hafnium diboride (P6/mmm, no. 191), solute Pt atoms, element-rich limits at μ$_i$ = μ$_i$(pure element) or where a vacancy formation energy reaches zero, other compounds neglected by PBEsol on r2SCAN geometries (remark: not checked against measurements; may not be converged with the cell's size; this route is in doubt) → equilibrium activation energy of diffusion as an interstitial, from its most stable site (Hf-rich) 10.28 eV, equilibrium activation energy of diffusion as an interstitial, from its most stable site (B-rich) 10.26 eV
tantalum carbide (Fm$\bar{3}$m, no. 225), solute Sb atoms, element-rich limits at μ$_i$ = μ$_i$(pure element) or where a vacancy formation energy reaches zero, other compounds neglected by DFT (r2SCAN) (remark: not checked against measurements) → equilibrium activation energy of diffusion as an interstitial, from its most stable site (Ta-rich) 12.03 eV, equilibrium activation energy of diffusion as an interstitial, from its most stable site (C-rich) 12.66 eV
ZrB2 (P6/mmm), dissolved Sn, rich limits set by the pure elements or spontaneous vacancies, ignoring other compounds by optB86b-vdW on r2SCAN geometries (remark: not checked against measurements; may not be converged with the cell's size; this route is in doubt) → equilibrium activation energy of diffusion as an interstitial, from its most stable site (Zr-rich) 10.19 eV, equilibrium activation energy of diffusion as an interstitial, from its most stable site (B-rich) 12.06 eV
hafnium nitride (Fm$\bar{3}$m, no. 225), solute Fe atoms, element-rich limits at μ$_i$ = μ$_i$(pure element) or where a vacancy formation energy reaches zero, other compounds neglected by DFT (r2SCAN) (remark: not checked against measurements) → equilibrium activation energy of diffusion as an interstitial, from its most stable site (Hf-rich) 5.31 eV, equilibrium activation energy of diffusion as an interstitial, from its most stable site (N-rich) 6.20 eV
NbSi2 (P6222), dissolved Al, rich limits set by the pure elements or spontaneous vacancies, ignoring other compounds by RPBE on r2SCAN geometries (remark: not checked against measurements) → equilibrium activation energy of diffusion as an interstitial, from its most stable site (Nb-rich) 4.60 eV, equilibrium activation energy of diffusion as an interstitial, from its most stable site (Si-rich) 3.81 eV
dimolybdenum carbide (Pbcn, no. 60), solute Cr atoms, element-rich limits at μ$_i$ = μ$_i$(pure element) or where a vacancy formation energy reaches zero, other compounds neglected by PBEsol on r2SCAN geometries (remark: not checked against measurements) → equilibrium activation energy of diffusion as an interstitial, from its most stable site (Mo-rich) 4.77 eV, equilibrium activation energy of diffusion as an interstitial, from its most stable site (C-rich) 5.08 eV
rhodium silicide (Pnma, no. 62), solute Ge atoms, element-rich limits at μ$_i$ = μ$_i$(pure element) or where a vacancy formation energy reaches zero, other compounds neglected by RPBE on r2SCAN geometries (remark: not checked against measurements) → equilibrium activation energy of diffusion as an interstitial, from its most stable site (Rh-rich) 4.67 eV, equilibrium activation energy of diffusion as an interstitial, from its most stable site (Si-rich) 3.09 eV
IrSi (Pnma), dissolved Be, rich limits set by the pure elements or spontaneous vacancies, ignoring other compounds by PBEsol on r2SCAN geometries (remark: not checked against measurements) → equilibrium activation energy of diffusion as an interstitial, from its most stable site (Ir-rich) 1.87 eV, equilibrium activation energy of diffusion as an interstitial, from its most stable site (Si-rich) 1.99 eV
Ti2N (P42/mnm), dissolved Cr, rich limits set by the pure elements or spontaneous vacancies, ignoring other compounds by RPBE on r2SCAN geometries (remark: not checked against measurements; this route is in doubt) → equilibrium activation energy of diffusion as an interstitial, from its most stable site (Ti-rich) 3.25 eV, equilibrium activation energy of diffusion as an interstitial, from its most stable site (N-rich) 5.03 eV